{"compound": "Ru on the Ni site at the (011) twin boundary in MnP-type NiSi", "system": "solute coverage 1.51 atoms/nm²", "method": "r2SCAN + Landauer transport", "remark": "this method missed its lab check on pure metals' clean boundaries; may not be converged", "solute-induced increase in specific grain boundary resistance [fΩ m²]": 0.18, "resistance-area product [fΩ m²]": 2.02, "mean probability of electron backscattering at the interface [%]": 53.2, "Landauer conductance per unit area [×10¹⁵ S/m²]": 0.2634}
{"compound": "gas-phase dissociation Cr(CO)4(SMe2) → Cr(CO)4 + Me2S", "method": "r2SCAN-D4//ωB97X-D3(BJ)", "remark": "not checked against measurements", "bond dissociation energy D_0 [eV]": 1.62}
{"compound": "OH-Si(111) (every atop Si site bearing one OH)", "system": "etch step (*Si)3Si(OH) + H2O(g) + H2O(g) → (*Si)2Si(OH)2 + *SiH + H2O(g) (H2O breaking the Si-Si back bond, with a second H2O as the proton's relay), supercell cross-section 1.15 nm²", "method": "HSE06-D3(BJ)//r2SCAN+rVV10 with a CCSD(T) cluster correction", "remark": "r2SCAN+rVV10 missed its lab check on barriers; a barrierless path may exist; a higher saddle may lie on the way; the saddle covers only a later part of the step", "activation barrier relative to the adsorbed reactants [eV]": 2.87, "saddle-point energy relative to the separated-reactant asymptote [eV]": 1.28}
{"compound": "beta-trisilicon tetranitride", "space_group": "#176", "system": "magnesium–hydrogen complex (Mg_Si–H_i), total magnetic moment 1 μB for q = 0 and 0 μB for q = -1, metastable configuration at q = -1", "method": "DD-r2SCAN", "remark": "such values missed their lab check", "vertical transition energy for radiative electron capture, initial charge state 0 [eV]": 4.51, "vertical excitation energy from the defect level to the CBM, initial charge state -1 [eV]": 6.36, "vertical luminescence energy for valence-band hole capture, initial defect charge -1 [eV]": 0.59, "vertical photoionization energy for hole emission from charge state 0 [eV]": 2.44}
{"compound": "gaseous SiMe", "system": "name: methylsilicon", "method": "G0W0@ωB97X-D3(BJ)//ωB97X-D3(BJ)", "remark": "not checked against measurements", "binding energy of occupied level 1 counted down from the HOMO, degenerate levels counted once [eV]": 7.2, "binding energy of occupied level 2 counted down from the HOMO, degenerate levels counted once [eV]": 9.6, "binding energy of occupied level 3 counted down from the HOMO, degenerate levels counted once [eV]": 10.0, "binding energy of occupied level 4 counted down from the HOMO, degenerate levels counted once [eV]": 14.4, "binding energy of occupied level 5 counted down from the HOMO, degenerate levels counted once [eV]": 14.6, "binding energy of occupied level 6 counted down from the HOMO, degenerate levels counted once [eV]": 14.8}
{"compound": "wurtzite beryllium monoxide", "space_group": "#186", "system": "substitutional lanthanum impurity at the beryllium site, net charge +1 e", "method": "PBEsol (partly with r2SCAN force constants) + T-matrix", "remark": "not checked against measurements; the defect's scattering is probably a little low; a charged defect's resonance can depend on the cell's size", "ν_res, lowest resonant scattering frequency of phonons, sharp or broad, from phase shifts [THz]": 2.6}
{"compound": "MoOCl3 adsorbed on Si-precovered Mo(110) with 10.7 Si atoms per nm²", "system": "cell cross-section 1.12 nm^2", "method": "RPBE//rev-vdW-DF2", "remark": "the same calculation in rev-vdW-DF2 missed its lab check on clean surfaces; the surface itself rearranges", "E_ads (negative if bound) [eV]": -0.65}
{"compound": "amorphous SiO2 with 4.1×10¹⁴ OH/cm²", "system": "reaction O-H* + O-ZnCl* → (O)2Zn* + HCl (later ligand exchange; following O-H* + ZnCl2 → O-ZnCl* + HCl; the grafted Zn is bonded to one O and one OH of the surface), periodic surface cell, 1.45 nm²", "method": "ωB97M-V//r2SCAN+rVV10", "remark": "not checked against measurements; one patch of a glass that a learned potential made", "reaction energy including product desorption, at the best site found [eV]": 1.75}
{"compound": "H-decorated S_Si near the (001) Si–Si3N4 interface", "system": "3.3 Å on the silicon side of interface no. 1", "method": "DFT-HSE06", "remark": "one site in one model; not checked against measurements", "binding energy E_b referenced to an isolated H atom, positive for a bound state, with the defect charge unchanged at +2 [eV]": 1.05, "binding energy E_b referenced to an isolated H atom, positive for a bound state, with the defect charge unchanged at +1 [eV]": 2.73, "BE relative to gas-phase atomic H (E_F − E_V = 0 in Si, positive = favorable binding) [eV]": 1.79, "hydrogen binding energy referenced to the free atom for a Fermi level in the middle of the silicon band gap (positive when bound) [eV]": 2.35}
{"compound": "Si substituting for Al paired with C substituting for N at the 180° domain wall on (11-20) in wurtzite AlN", "system": "armchair polarity inversion boundary, defect pair with q = 0 at (0.333, 0.667, 0) and (0.333, 0.667, -0.5) in nonpolar parent coordinates, areal pair density 1/(107 Å²)", "method": "r2SCAN+rVV10", "shortest bond length of Si at its most favourable position at the domain wall [Å]": 1.78, "net Bader charge of Si at its preferred position at the wall [e]": 3.09, "shortest bond length of C at its most favourable position at the domain wall [Å]": 1.78, "net Bader charge of C at its preferred position at the wall [e]": -3.06, "shortest bond distance around Si in the more stable domain [Å]": 1.79, "q_Bader(Si) in the preferred domain [e]": 3.08}
{"compound": "SiCl4* dissociation to SiCl3* + Cl* on the (111) face of Si-terminated CoSi2 carrying 6.3 CH2CHCH2 per nm²", "system": "cell cross-section 1.12 nm^2", "method": "optB88-vdW//rev-vdW-DF2", "remark": "the same calculation in rev-vdW-DF2 missed its lab check on clean surfaces' barriers; the barrier may be too high, as the path starts above the reactants' lowest state; the surface itself rearranges; the layer rearranges into a higher form than its reference, and a lower one may exist; the search may have missed a lower arrangement of the layer; the barrier may be too low, as DFT didn't follow the whole path", "TS energy vs. gas-phase reactant [eV]": 1.70}
{"compound": "monoclinic hafnium(IV) oxide", "space_group": "#14", "system": "barium–vacancy complex (Ba_Hf–V_O), oxygen site having 3 hafnium neighbours, mean distance 2.08 Å, excess of spin-up over spin-down worth 0 μB at charge -2 and 1 μB at charge -3", "method": "DFT-HSE06", "remark": "such barriers missed their lab check, and real ones can be far lower", "classical electron capture barrier at charge -2 from the configuration coordinate diagram [eV]": 0.15}
{"compound": "monoclinic zirconium(IV) oxide", "space_group": "#14", "system": "germanium–nitrogen complex (Ge_Zr–N_O), lowest-energy structure taken separately for each charge", "method": "DFT-HSE06", "remark": "its two charges lie on unlike sites or axes; not checked against measurements", "(+3/+1) charge transition level above the VBM at -1.5% hydrostatic volume change [eV]": 2.111, "(+3/+1) charge transition level above the VBM at +1.5% hydrostatic volume change [eV]": 2.169, "thermodynamic transition level ε(+3/+1) relative to the valence band maximum under -2% biaxial strain in the (001) plane [eV]": 2.054, "Fermi level above E_V at which the stable charge state changes between +3 and +1, at -1% strain under uniaxial stress along [100] [eV]": 2.113, "Fermi level above E_V at which the stable charge state changes between +3 and +1, at +1% strain under uniaxial stress along [100] [eV]": 2.156}
{"compound": "CH3CH(CH3)CH3 on the (001) face of Al/Cu-terminated η2-CuAl in the b < c < a setting", "method": "rev-vdW-DF2", "remark": "this method missed its lab check on binding energies", "free energy of adsorption with harmonic vibrational contributions at 200 °C and 10 Pa [eV]": 0.69, "free energy of adsorption with harmonic vibrational contributions at 300 °C and 10 Pa [eV]": 0.91, "free energy of adsorption with harmonic vibrational contributions at 400 °C and 10 Pa [eV]": 1.12}
{"compound": "N substituting for Si near the interface between HfO2 and Si(001)", "system": "interface 1 (HfO2 on the upper Si(001) face), 1.8 Å into the Si", "method": "TASK", "remark": "one site in one model; a metastable level in HSE06; includes a wider rearrangement of the stack; its rebonding leaves an atom further out short of a bond; the same calculation in HSE06 missed its lab check", "energy of the -2/-3 charge transition level above the valence-band maximum of silicon [eV]": 0.32}
{"compound": "a-In–Ga–Zn–O with cation ratio In:Ga:Zn = 3:2:1", "system": "O atom (bonded to 3 In and 1 Zn; 3.59 Å from the defect) at an O vacancy holding one H (charge -1; as H on metal; the missing O was bonded to 1 In, 2 Ga and 1 Zn; nearest metals Ga at 1.8 Å, In at 1.9 Å, Ga at 2.3 Å, Zn at 2.3 Å and Ga at 3.5 Å)", "method": "DFT-r2SCAN", "remark": "such values missed their lab check; a learned potential made the glass; metals trap two of the electrons, and in HSE06 such forms are almost never as stable as charge +1", "¹⁷O quadrupole coupling constant (C_Q) [MHz]": 2.43, "quadrupole asymmetry parameter η": 0.48}